Compound & System & Theory & Remark & ΔE$_{ads}$, reactive, from the gas phase (exothermic < 0) [eV] \\
\hline
ClF3 adsorbed on fluorinated bixbyite In2O3(111), with 3.4 bridging F per nm² & coverage 0.56 per nm², reacted: split into FCl (on O) and 2 × F (on In), 2 Cl-F bonds opened & rev-vdW-DF2//r2SCAN+rVV10 & not checked against measurements; other products may be lower & -2.40 \\